Relaxed structures from a DFT study of interstitial H in amorphous In-Y oxide (In:Y = 5:1)

They can include metastable forms and reference structures, such as a clean host or a free molecule. Learned potentials proposed many of the starting structures, and made any amorphous part.

A periodic cell (HIn50O90Y10, charge +1), relaxed in r2SCAN:
151
Lattice="12.6419 0 0 0 12.6419 0 0 0 12.6419" pbc="T T T"
O 5.271 0.355 0.067
In 7.355 12.496 0.116
In 11.244 4.741 0.215
In 12.221 8.209 0.215
O 2.287 2.513 0.465
O 7.706 7.397 0.467
In 9.739 10.539 0.522
In 4.433 2.231 0.56
O 3.603 5.297 0.645
In 2.908 7.438 0.585
O 12.532 1.141 0.678
O 1.488 8.955 0.815
O 10.91 6.68 0.93
In 10.501 1.308 1.14
O 9.934 3.432 1.165
Y 5.714 5.851 1.292
O 4.774 8.031 1.342
In 7.737 3.299 1.419
In 1.773 4.361 1.368
O 8.101 1.29 1.481
O 6.487 10.968 1.556
In 1.605 0.913 1.846
In 4.449 11.687 1.845
O 5.62 3.468 1.89
O 1.618 6.426 1.942
O 2.145 11.497 1.851
In 9.131 7.245 2.033
O 3.751 1.058 2.235
O 9.379 9.326 2.205
O 12.352 4.369 2.276
O 12.038 8.551 2.494
O 7.456 6.034 2.876
In 12.315 6.512 2.861
O 10.498 1.633 3.197
Y 1.088 9.88 3.185
In 7.689 10.388 3.178
O 9.191 11.831 3.194
In 10.441 3.782 3.293
H 7.14 6.905 3.289
O 2.616 3.975 3.396
O 4.807 6.323 3.374
O 12.015 11.332 3.377
O 8.318 3.374 3.502
O 10.276 6.095 3.49
In 4.855 8.48 3.478
In 8.273 1.084 3.643
O 0.993 1.686 3.704
O 6.962 8.478 3.661
Y 4.519 2.523 3.784
O 4.595 10.713 3.773
O 6.222 1.008 3.871
In 2.834 6.1 3.889
In 10.752 9.78 4.03
O 2.706 8.414 4.107
In 0.772 3.68 4.508
In 11.009 0.138 4.574
O 0.759 5.92 4.559
In 7.231 4.713 4.654
O 1.7 11.013 5.039
O 11.371 3.865 5.114
In 1.71 0.393 5.152
O 3.721 0.916 5.207
O 5.387 3.98 5.184
O 9.32 8.713 5.157
O 12.438 9 5.191
O 7.299 10.908 5.236
In 5.595 12.176 5.173
In 10.134 6.861 5.435
O 9.123 0.885 5.607
O 8.198 6.206 5.703
O 5.102 8.597 5.687
In 3.333 9.902 5.714
In 7.303 8.712 5.925
O 10.578 11.089 5.94
O 2.953 6.117 6.045
O 12.459 0.452 6.053
Y 0.984 7.442 6.271
O 0.997 3.604 6.718
O 7.655 3.715 6.727
In 8.714 11.561 6.723
O 11.631 6.633 6.793
In 4.707 6.91 6.806
Y 0.012 10.661 6.797
O 4.604 11.188 6.839
O 5.967 1.009 6.973
In 11.703 4.516 7.093
In 5.567 3.303 7.168
O 1.926 9.272 7.189
In 3.905 0.6 7.341
In 8.976 2.19 7.271
O 1.944 0.004 7.493
O 3.533 2.772 7.636
O 6.745 7.275 7.562
In 2.59 4.756 7.698
O 10.954 2.596 7.849
In 7.961 5.558 7.762
O 7.567 10 7.773
Y 0.231 1.51 7.949
O 4.814 5.253 8.089
O 9.914 5.331 8.201
O 8.554 0.359 8.274
O 1.551 6.613 8.402
O 4.312 8.143 8.538
O 12.003 9.091 8.454
In 5.36 10.072 8.556
O 12.415 12.126 8.961
In 6.578 0.709 9.066
O 5.905 2.707 9.145
Y 11.092 7.131 9.145
O 12.24 4.838 9.181
Y 2.219 8.622 9.33
O 4.213 0.577 9.464
O 8.741 2.78 9.457
In 5.829 7.024 9.55
O 3.512 10.556 9.596
In 1.866 12.077 9.611
O 1.537 1.776 9.807
In 3.629 2.529 9.787
In 10.507 3.802 9.761
O 7.288 5.455 9.797
O 2.661 4.422 9.89
In 8.223 9.811 9.902
O 9.798 11.139 9.873
O 6.294 11.477 9.896
O 9.219 7.905 10.088
In 11.714 10.39 10.08
Y 9.635 0.669 10.334
O 6.354 8.901 10.311
In 1.017 5.72 10.42
O 1.121 10.198 10.612
In 7.08 3.398 10.692
O 12.412 7.341 10.946
O 11.225 2.164 10.959
O 7.544 1.177 11.088
In 4.496 11.844 11.072
In 3.989 5.277 11.239
O 10.12 5.267 11.197
O 2.638 7.035 11.155
O 4.804 3.287 11.439
In 8.386 6.388 11.393
In 0.62 2.167 11.632
O 5.489 6.639 11.631
O 2.433 12.532 11.62
O 0.527 4.378 12.115
O 7.95 10.435 12.075
O 11.393 9.948 12.174
O 7.369 4.552 12.469
Y 6.147 9.091 12.549
In 2.01 10.701 12.491
O 9.737 12.524 12.515
O 4.194 10.388 12.616

A periodic cell (HIn50O90Y10, charge +1), relaxed in HSE06:
151
Lattice="12.6419 0 0 0 12.6419 0 0 0 12.6419" pbc="T T T"
O 5.262 0.363 0.064
In 7.343 12.506 0.14
In 11.247 4.749 0.246
In 12.233 8.203 0.203
O 7.719 7.387 0.443
In 9.72 10.498 0.445
O 2.277 2.511 0.49
In 4.427 2.237 0.561
O 3.603 5.298 0.641
In 2.908 7.431 0.582
O 12.526 1.165 0.702
O 1.492 8.949 0.794
O 10.906 6.698 0.917
In 10.504 1.272 1.197
O 9.954 3.398 1.172
Y 5.703 5.852 1.291
O 4.776 8.035 1.315
In 7.746 3.284 1.417
In 1.771 4.365 1.371
O 8.094 1.282 1.514
O 6.498 10.988 1.557
O 2.125 11.507 1.828
In 4.447 11.693 1.827
In 1.606 0.923 1.867
O 5.624 3.458 1.884
O 1.616 6.424 1.927
In 9.131 7.259 2.02
O 3.76 1.057 2.232
O 9.368 9.346 2.171
O 12.343 4.398 2.255
O 12.048 8.557 2.496
O 7.449 6.053 2.879
In 12.321 6.525 2.859
O 10.503 1.621 3.235
Y 1.077 9.9 3.191
In 7.69 10.403 3.177
In 10.465 3.771 3.291
O 4.78 6.353 3.343
H 7.129 6.91 3.293
O 9.175 11.84 3.283
O 2.612 3.999 3.4
O 11.998 11.326 3.418
O 8.341 3.381 3.491
O 10.283 6.118 3.469
In 4.848 8.499 3.462
In 8.266 1.092 3.675
O 1.039 1.696 3.733
O 6.944 8.511 3.667
O 4.593 10.727 3.743
Y 4.528 2.512 3.786
O 6.224 1.018 3.905
In 2.829 6.122 3.886
In 10.743 9.776 4.03
O 2.71 8.445 4.087
In 0.804 3.693 4.535
O 0.773 5.946 4.546
In 10.983 0.12 4.615
In 7.26 4.693 4.657
O 1.695 11.017 5.047
O 11.409 3.898 5.091
O 9.302 8.702 5.127
In 1.702 0.392 5.191
O 3.714 0.917 5.21
O 5.427 3.956 5.175
O 12.42 8.99 5.201
O 7.274 10.917 5.246
In 5.564 12.17 5.162
In 10.142 6.868 5.41
O 9.11 0.899 5.639
O 8.254 6.141 5.702
O 5.087 8.604 5.679
In 3.314 9.896 5.719
In 7.287 8.751 5.915
O 2.959 6.141 6.043
O 10.547 11.08 5.97
O 12.447 0.44 6.073
Y 0.973 7.435 6.279
O 1.008 3.637 6.723
In 8.686 11.583 6.72
O 7.659 3.706 6.765
O 11.62 6.619 6.776
In 4.711 6.929 6.805
Y 12.617 10.63 6.79
O 4.586 11.188 6.827
O 5.964 1.01 6.992
In 11.705 4.513 7.092
In 5.579 3.316 7.18
O 1.914 9.262 7.191
In 3.918 0.627 7.34
In 8.973 2.187 7.31
O 1.961 0.069 7.498
O 6.764 7.269 7.519
O 3.557 2.799 7.643
In 2.604 4.775 7.694
O 10.957 2.614 7.822
In 7.985 5.56 7.755
O 7.564 10.011 7.775
Y 0.2 1.474 7.989
O 4.825 5.272 8.067
O 9.922 5.33 8.227
O 8.548 0.353 8.297
O 1.556 6.623 8.401
O 11.957 9.08 8.442
O 4.343 8.155 8.536
In 5.361 10.093 8.552
O 12.456 12.069 8.926
In 6.569 0.718 9.076
Y 11.098 7.122 9.135
O 5.923 2.713 9.156
O 12.235 4.851 9.18
Y 2.254 8.613 9.323
O 4.207 0.595 9.462
O 8.762 2.767 9.485
In 5.857 7.03 9.534
O 3.517 10.559 9.584
In 1.883 12.054 9.59
O 1.527 1.774 9.823
In 3.6 2.532 9.783
In 10.528 3.788 9.765
O 7.304 5.468 9.787
O 2.664 4.44 9.876
In 8.24 9.793 9.885
O 9.81 11.127 9.924
O 6.266 11.491 9.885
O 9.23 7.893 10.088
In 11.731 10.372 10.066
O 6.375 8.899 10.3
Y 9.604 0.653 10.37
In 1.013 5.715 10.417
O 1.133 10.167 10.6
In 7.094 3.402 10.686
O 11.266 2.089 10.85
O 12.389 7.304 10.95
O 7.537 1.172 11.109
In 4.492 11.86 11.065
O 10.093 5.193 11.239
In 3.981 5.273 11.239
O 2.625 7.026 11.162
O 4.757 3.276 11.432
In 8.407 6.375 11.382
In 0.606 2.161 11.642
O 5.48 6.624 11.598
O 2.431 12.5 11.589
O 0.511 4.359 12.112
O 7.925 10.443 12.052
O 11.395 9.924 12.152
O 7.361 4.519 12.467
Y 6.147 9.09 12.53
In 2.022 10.688 12.478
O 4.207 10.405 12.609
O 9.726 12.514 12.562

A periodic cell (HIn50O90Y10, charge +1), relaxed in r2SCAN:
151
Lattice="12.6419 0 0 0 12.6419 0 0 0 12.6419" pbc="T T T"
O 4.127 10.424 0.014
In 7.525 0.014 0.059
O 5.41 0.274 0.177
In 11.253 4.865 0.202
In 12.16 8.113 0.292
O 2.287 2.524 0.448
O 7.588 7.437 0.434
In 4.465 2.184 0.545
O 12.5 1.202 0.627
In 2.705 7.428 0.552
O 3.457 5.354 0.708
In 9.771 10.684 0.802
O 10.648 6.699 0.943
O 1.416 9.028 0.888
In 10.468 1.393 1.104
O 9.999 3.511 1.177
Y 5.695 5.855 1.218
O 0.922 6.411 1.182
O 8.124 1.543 1.346
In 1.652 4.367 1.288
O 4.589 7.907 1.331
In 7.779 3.557 1.458
In 1.573 0.931 1.815
O 5.571 3.442 1.869
O 2.064 11.515 1.892
In 4.394 11.618 1.931
O 6.039 10.212 1.962
In 8.901 7.164 2.129
O 3.716 0.991 2.175
O 12.366 4.288 2.369
O 7.569 5.506 2.41
O 9.414 9.233 2.402
O 8.749 11.874 2.39
O 12.039 8.47 2.614
In 12.221 6.439 2.908
O 10.454 1.543 3.174
Y 1.033 9.889 3.203
In 7.706 10.271 3.168
In 10.362 3.758 3.336
O 2.651 3.971 3.286
O 11.767 11.235 3.307
O 5.045 6.279 3.448
O 7.118 8.148 3.419
In 4.916 8.551 3.359
In 8.239 1.093 3.493
O 8.288 3.273 3.64
O 10.197 6.05 3.616
O 0.997 1.645 3.708
Y 4.506 2.408 3.716
O 6.199 0.836 3.758
In 3.101 5.966 3.986
O 2.797 8.365 4.049
O 4.455 10.77 3.958
H 7.248 7.497 4.142
In 10.78 9.539 4.178
In 6.941 4.808 4.335
In 0.804 3.683 4.407
O 0.992 5.95 4.375
In 11.084 0.128 4.587
O 1.662 11.051 5.039
O 11.436 3.816 5.061
O 5.274 3.874 5.108
In 1.721 0.427 5.222
O 3.736 0.908 5.248
O 12.561 9.066 5.225
O 7.39 10.833 5.181
In 5.639 12.134 5.219
O 9.31 8.586 5.405
O 9.105 0.782 5.489
O 7.728 6.312 5.504
In 9.871 6.603 5.642
O 5.285 8.599 5.573
In 3.354 9.924 5.663
O 10.593 11.048 5.908
O 12.45 0.456 6.112
O 3.078 6.155 6.069
Y 1.083 7.439 6.179
In 7.376 8.805 6.213
O 1.088 3.682 6.644
O 7.626 3.695 6.629
O 11.77 6.637 6.563
In 8.771 11.584 6.734
In 4.832 6.988 6.8
Y 0.063 10.664 6.847
O 4.633 11.148 6.887
O 5.992 0.949 6.96
In 11.811 4.573 6.978
In 8.997 2.229 7.124
In 5.587 3.228 7.076
O 1.986 9.28 7.17
In 3.909 0.562 7.375
O 1.931 12.63 7.53
O 3.575 2.757 7.623
O 10.96 2.72 7.699
In 2.676 4.765 7.661
In 7.724 5.495 7.696
O 9.75 5.703 7.662
O 6.812 7.401 7.716
O 7.577 10.151 7.87
O 4.998 5.25 7.958
Y 0.132 1.459 8.086
O 8.616 0.43 8.211
O 1.59 6.611 8.359
O 4.337 8.158 8.544
O 12.028 9.12 8.496
In 5.356 10.111 8.649
Y 11.016 7.216 9.04
O 12.398 12.076 9.001
In 6.62 0.721 9.059
O 5.929 2.724 9.109
O 12.062 5.041 9.059
O 8.775 2.896 9.318
Y 2.22 8.617 9.312
O 4.285 0.571 9.488
In 5.842 7.061 9.627
In 1.874 12.06 9.646
In 10.568 3.768 9.696
O 3.514 10.568 9.662
O 1.631 1.743 9.762
In 3.678 2.542 9.755
O 2.631 4.435 9.834
O 7.323 5.516 9.782
O 9.792 11.121 9.877
O 6.341 11.514 9.972
In 8.191 9.869 10.084
Y 9.71 0.646 10.234
O 9.216 7.968 10.157
In 11.69 10.335 10.201
In 0.937 5.754 10.349
O 11.474 2.004 10.448
O 6.322 8.957 10.383
In 7.138 3.45 10.617
O 1.111 10.195 10.65
O 12.283 7.326 10.928
O 7.623 1.25 10.98
O 10.083 5.17 11.146
O 2.559 7.044 11.104
In 4.526 11.871 11.142
In 3.869 5.262 11.284
O 4.748 3.292 11.442
In 8.432 6.406 11.433
In 0.683 2.119 11.574
O 5.371 6.616 11.62
O 2.433 12.565 11.655
O 0.414 4.269 11.955
O 7.348 4.584 12.348
O 11.296 9.908 12.305
O 7.882 10.551 12.341
O 9.821 12.614 12.405
In 1.973 10.725 12.527
Y 6.05 9.061 12.639

A periodic cell (HIn50O90Y10, charge +1), relaxed in HSE06:
151
Lattice="12.6419 0 0 0 12.6419 0 0 0 12.6419" pbc="T T T"
Y 6.064 9.077 0.007
O 4.14 10.44 0.015
In 7.512 0.036 0.067
O 5.404 0.287 0.166
In 11.252 4.857 0.225
In 12.159 8.114 0.282
O 7.597 7.426 0.406
In 4.45 2.185 0.548
O 2.265 2.52 0.479
In 2.702 7.424 0.538
O 12.497 1.205 0.646
O 3.45 5.356 0.689
In 9.745 10.683 0.791
O 10.661 6.698 0.943
O 1.415 9.023 0.869
In 10.472 1.383 1.139
O 10.008 3.495 1.196
Y 5.683 5.852 1.196
O 0.93 6.413 1.179
In 1.655 4.376 1.291
O 4.591 7.906 1.302
O 8.115 1.539 1.368
In 7.778 3.551 1.452
In 1.572 0.933 1.836
O 5.567 3.432 1.859
O 2.054 11.517 1.877
In 4.38 11.611 1.931
O 6.028 10.203 1.98
In 8.902 7.161 2.109
O 3.725 0.983 2.175
O 12.37 4.304 2.362
O 7.559 5.505 2.384
O 9.403 9.231 2.39
O 8.754 11.868 2.424
O 12.045 8.476 2.616
In 12.226 6.448 2.899
O 10.455 1.532 3.199
Y 1.023 9.9 3.208
In 7.703 10.269 3.171
In 10.371 3.756 3.344
O 2.651 3.991 3.289
In 4.915 8.547 3.346
O 11.768 11.231 3.348
O 5.023 6.287 3.416
O 7.115 8.147 3.407
In 8.24 1.099 3.509
O 8.301 3.283 3.631
O 10.202 6.058 3.602
O 1.035 1.658 3.727
Y 4.516 2.395 3.722
O 6.211 0.854 3.799
In 3.103 5.972 3.99
O 2.816 8.403 4.038
O 4.453 10.791 3.958
H 7.25 7.503 4.129
In 10.779 9.533 4.172
In 6.947 4.809 4.306
In 0.82 3.702 4.405
O 1.008 5.982 4.35
In 11.07 0.115 4.615
O 11.46 3.837 5.048
O 1.656 11.056 5.043
O 5.32 3.847 5.099
In 1.713 0.426 5.242
O 12.553 9.062 5.229
O 7.383 10.838 5.182
In 5.627 12.134 5.222
O 3.724 0.912 5.256
O 9.296 8.579 5.38
O 9.107 0.791 5.51
O 7.747 6.275 5.489
In 9.88 6.609 5.625
O 5.3 8.594 5.564
In 3.346 9.932 5.648
O 10.57 11.042 5.922
O 12.444 0.443 6.125
O 3.088 6.186 6.064
Y 1.083 7.436 6.175
In 7.377 8.818 6.211
O 11.781 6.621 6.534
O 1.116 3.752 6.614
O 7.641 3.675 6.698
In 8.756 11.596 6.731
In 4.835 7.009 6.806
Y 0.04 10.636 6.839
O 4.622 11.144 6.882
O 5.981 0.943 6.976
In 11.83 4.574 6.976
In 5.598 3.237 7.088
In 9.016 2.223 7.162
O 1.983 9.276 7.165
In 3.911 0.577 7.375
O 1.939 0.024 7.546
O 3.591 2.774 7.632
O 9.752 5.753 7.64
O 10.982 2.732 7.699
In 2.696 4.788 7.655
In 7.743 5.511 7.673
O 6.817 7.399 7.697
O 4.987 5.259 7.93
O 7.583 10.151 7.867
Y 0.111 1.411 8.122
O 8.612 0.423 8.224
O 1.594 6.628 8.357
O 11.975 9.125 8.489
O 4.366 8.168 8.552
In 5.35 10.127 8.649
Y 11.009 7.219 9.029
O 12.42 12.038 8.995
In 6.608 0.725 9.063
O 5.942 2.724 9.123
O 12.044 5.056 9.057
Y 2.249 8.613 9.302
O 8.822 2.872 9.354
O 4.273 0.581 9.486
In 5.874 7.073 9.625
In 1.881 12.04 9.641
In 10.607 3.75 9.721
O 3.516 10.568 9.661
O 1.608 1.74 9.787
In 3.643 2.538 9.75
O 2.616 4.449 9.815
O 7.342 5.52 9.76
O 9.79 11.116 9.925
O 6.316 11.52 9.957
In 8.203 9.85 10.064
O 9.213 7.952 10.15
In 11.693 10.322 10.204
Y 9.684 0.638 10.263
In 0.928 5.765 10.338
O 11.478 1.965 10.433
O 6.344 8.96 10.392
In 7.172 3.452 10.591
O 1.113 10.173 10.644
O 12.263 7.312 10.927
O 7.617 1.24 10.98
O 2.549 7.041 11.099
In 4.523 11.883 11.139
O 10.067 5.117 11.18
In 3.852 5.252 11.271
O 4.672 3.274 11.439
In 8.441 6.387 11.419
In 0.667 2.12 11.594
O 5.367 6.576 11.582
O 2.435 12.534 11.635
O 0.395 4.264 11.95
O 7.344 4.549 12.332
O 11.272 9.896 12.306
O 7.862 10.579 12.361
O 9.81 12.627 12.437
In 1.987 10.711 12.517

A periodic cell (HIn50O90Y10, charge +1), relaxed in r2SCAN:
151
Lattice="12.6419 0 0 0 12.6419 0 0 0 12.6419" pbc="T T T"
O 4.155 10.44 0.026
O 5.285 0.367 0.052
In 7.389 12.612 0.203
In 11.231 4.856 0.321
In 12.196 8.052 0.279
O 7.581 7.504 0.393
In 4.311 2.138 0.508
O 2.193 2.518 0.513
In 9.824 10.536 0.529
In 2.802 7.477 0.593
O 12.449 1.15 0.717
O 10.416 6.774 0.715
O 3.507 5.411 0.785
O 1.471 9.021 0.913
Y 5.854 6.028 1.066
O 0.919 6.447 1.175
O 10.007 3.435 1.258
In 1.635 4.412 1.287
O 4.735 8.05 1.334
In 10.438 1.275 1.359
O 8.008 1.497 1.538
In 7.882 3.565 1.488
O 6.486 11.053 1.576
In 1.532 0.913 1.891
O 2.093 11.523 1.898
In 4.427 11.673 1.896
O 5.285 3.503 1.952
H 4.545 4.139 2.034
O 3.713 1.012 2.211
In 8.824 7.332 2.225
O 9.446 9.41 2.268
O 12.343 4.366 2.363
O 7.602 5.565 2.368
O 12.012 8.467 2.537
In 12.28 6.484 2.974
O 9.132 12.059 3.143
Y 1.072 9.869 3.187
In 7.765 10.492 3.157
O 2.67 4.056 3.27
O 10.566 1.703 3.364
In 10.343 3.834 3.397
O 5.116 6.217 3.402
In 5.033 8.443 3.43
O 7.152 8.48 3.415
O 11.941 11.248 3.401
O 10.22 6.124 3.532
In 8.169 1.231 3.728
O 8.236 3.383 3.676
O 1.218 1.756 3.786
O 4.656 10.652 3.8
O 6.13 0.934 3.891
Y 4.348 2.335 3.902
In 3.144 6.006 4.01
O 2.865 8.29 3.997
In 10.807 9.58 4.122
In 6.835 4.977 4.285
O 1.027 5.971 4.408
In 0.817 3.741 4.457
In 10.895 0.028 4.597
O 1.768 11.001 5.008
O 5.29 3.872 5.141
O 11.449 4.055 5.08
O 12.601 9.017 5.167
O 7.369 10.815 5.243
In 5.662 12.1 5.244
In 1.656 0.373 5.265
O 3.707 0.762 5.283
O 9.414 8.521 5.29
O 7.824 6.26 5.562
In 9.961 6.549 5.609
O 5.238 8.526 5.62
In 3.419 9.872 5.63
O 9.061 0.823 5.668
In 7.403 8.623 5.916
O 10.558 10.982 5.96
O 12.383 0.392 6.093
O 3.11 6.133 6.096
Y 1.12 7.432 6.212
O 11.817 6.651 6.624
O 1.095 3.696 6.654
O 7.641 3.66 6.799
Y 0.07 10.627 6.793
In 8.724 11.529 6.79
In 4.832 6.954 6.913
O 4.649 11.115 6.863
O 5.991 0.95 7.028
In 5.612 3.241 7.144
In 11.821 4.563 7.059
O 2.053 9.249 7.151
In 8.987 2.182 7.292
In 3.923 0.533 7.393
O 1.931 0.003 7.508
O 3.589 2.75 7.628
O 10.978 2.712 7.749
In 2.675 4.753 7.697
In 7.808 5.507 7.728
O 9.825 5.674 7.657
O 6.828 7.364 7.691
O 7.603 10.009 7.836
Y 0.089 1.374 8.106
O 4.96 5.223 8.079
O 8.597 0.34 8.341
O 1.584 6.602 8.388
O 12.124 9.095 8.429
O 4.39 8.136 8.622
In 5.43 10.066 8.601
Y 11.114 7.207 8.936
O 12.466 11.977 8.95
In 6.605 0.736 9.142
O 12.053 5.014 9.131
O 5.933 2.737 9.212
Y 2.279 8.601 9.31
O 8.821 2.794 9.441
O 4.24 0.579 9.497
O 3.555 10.567 9.606
In 1.899 12.035 9.622
In 5.956 7.036 9.665
O 1.584 1.733 9.78
In 3.63 2.541 9.767
In 10.628 3.679 9.784
O 2.581 4.428 9.858
O 7.483 5.551 9.869
O 6.32 11.49 9.949
In 8.26 9.825 9.962
O 9.884 11.091 9.959
O 9.36 7.976 10.114
In 11.779 10.277 10.143
Y 9.635 0.584 10.388
In 0.926 5.736 10.404
O 6.399 8.935 10.402
O 11.469 1.863 10.474
O 1.192 10.147 10.634
In 7.204 3.485 10.663
O 12.254 7.292 10.915
O 7.593 1.215 11.114
In 4.5 11.848 11.096
O 2.541 7.037 11.162
O 9.986 4.91 11.301
In 3.836 5.265 11.299
O 4.617 3.303 11.483
In 8.702 6.521 11.511
In 0.64 2.046 11.627
O 5.338 6.601 11.589
O 2.379 12.559 11.65
O 0.371 4.24 11.999
O 8.007 10.5 12.13
O 11.511 9.913 12.255
O 7.208 4.513 12.454
In 1.961 10.726 12.537
Y 6.166 9.246 12.608
O 9.721 12.572 12.626

A periodic cell (HIn50O90Y10, charge +1), relaxed in HSE06:
151
Lattice="12.6419 0 0 0 12.6419 0 0 0 12.6419" pbc="T T T"
O 5.291 0.424 0.037
O 9.735 12.583 0.021
Y 6.234 9.265 0.129
O 4.209 10.474 0.072
In 7.388 0.014 0.229
In 11.238 4.864 0.332
O 7.607 7.421 0.274
In 12.212 8.052 0.263
In 4.278 2.153 0.523
In 9.856 10.557 0.539
O 2.15 2.505 0.562
In 2.78 7.444 0.554
O 12.444 1.145 0.738
O 10.435 6.785 0.689
O 3.465 5.386 0.753
O 1.483 9.009 0.896
Y 5.846 5.991 1.005
O 0.891 6.441 1.151
O 10.022 3.448 1.28
In 1.624 4.412 1.297
O 4.681 7.995 1.279
In 10.445 1.295 1.377
In 7.905 3.562 1.496
O 8.048 1.501 1.572
O 6.51 11.176 1.6
In 1.52 0.904 1.921
O 2.074 11.522 1.889
In 4.436 11.694 1.912
O 5.225 3.493 1.977
H 4.5 4.133 2.089
In 8.81 7.338 2.131
O 3.711 1.004 2.225
O 7.59 5.565 2.338
O 9.486 9.421 2.268
O 12.345 4.381 2.359
O 12.036 8.466 2.542
O 7.032 8.561 2.837
In 12.277 6.488 2.971
Y 1.061 9.885 3.186
In 7.777 10.49 3.154
O 9.124 12.054 3.227
O 2.661 4.066 3.293
O 10.561 1.696 3.38
In 10.351 3.833 3.41
O 5.101 6.208 3.39
In 5.028 8.416 3.392
O 11.935 11.241 3.423
O 10.214 6.131 3.515
O 8.246 3.396 3.679
In 8.18 1.241 3.753
O 1.217 1.744 3.815
O 4.667 10.647 3.797
O 6.149 0.929 3.941
Y 4.375 2.311 3.917
In 3.15 6.005 4.03
O 2.902 8.31 4.022
In 10.8 9.574 4.114
In 6.821 4.987 4.258
O 1.042 6.001 4.387
In 0.836 3.75 4.461
In 10.892 0.018 4.61
O 1.776 10.996 5.006
O 5.329 3.837 5.138
O 11.476 4.038 5.069
O 9.293 8.519 5.18
O 12.584 9.025 5.171
O 7.366 10.786 5.25
In 5.657 12.074 5.246
In 1.659 0.361 5.284
O 3.707 0.743 5.294
O 7.784 6.235 5.575
In 9.908 6.572 5.575
O 5.348 8.489 5.575
In 3.427 9.856 5.609
O 9.077 0.842 5.697
O 10.534 10.963 5.97
O 12.385 0.357 6.109
O 3.13 6.183 6.104
In 7.427 8.708 6.132
Y 1.112 7.433 6.205
O 1.112 3.783 6.63
O 11.792 6.662 6.566
Y 0.06 10.612 6.778
In 8.724 11.576 6.788
O 7.655 3.636 6.871
In 4.874 6.972 6.913
O 4.655 11.077 6.86
In 11.815 4.581 7.039
O 5.989 0.926 7.053
O 2.066 9.24 7.136
In 5.624 3.231 7.157
In 9.02 2.186 7.329
In 3.935 0.523 7.395
O 1.942 0.025 7.53
O 3.6 2.749 7.625
O 9.807 5.733 7.61
In 2.704 4.776 7.67
In 7.805 5.502 7.731
O 11.01 2.725 7.76
O 6.859 7.374 7.75
O 7.613 10.055 7.876
O 4.985 5.216 8.009
Y 0.077 1.329 8.133
O 8.605 0.348 8.359
O 1.555 6.633 8.37
O 12.106 9.116 8.41
O 4.431 8.145 8.627
In 5.408 10.091 8.653
Y 11.128 7.228 8.878
O 12.482 11.957 8.961
O 12.008 5.043 9.111
In 6.607 0.748 9.159
O 5.95 2.738 9.239
Y 2.301 8.597 9.294
O 4.229 0.57 9.491
O 8.864 2.791 9.468
O 3.56 10.562 9.64
In 1.908 12.014 9.633
In 3.566 2.514 9.743
In 6 7.08 9.719
O 1.548 1.711 9.813
In 10.665 3.669 9.816
O 2.541 4.438 9.791
O 7.52 5.568 9.873
In 8.252 9.854 10.025
O 9.891 11.094 10.003
O 6.315 11.506 9.956
O 9.389 8.019 10.052
In 11.785 10.266 10.142
Y 9.634 0.577 10.417
In 0.902 5.748 10.366
O 11.466 1.851 10.491
O 6.408 8.958 10.496
In 7.252 3.497 10.644
O 1.199 10.121 10.632
O 12.219 7.275 10.898
O 7.619 1.192 11.117
O 2.516 7.021 11.132
In 4.516 11.868 11.122
O 9.951 4.859 11.342
In 3.777 5.223 11.271
In 8.803 6.568 11.431
O 4.45 3.257 11.465
O 5.313 6.483 11.539
O 2.405 12.517 11.641
In 0.619 2.051 11.657
O 0.349 4.237 11.981
O 11.501 9.89 12.242
O 8.031 10.503 12.181
O 7.071 4.355 12.481
In 2.009 10.7 12.535
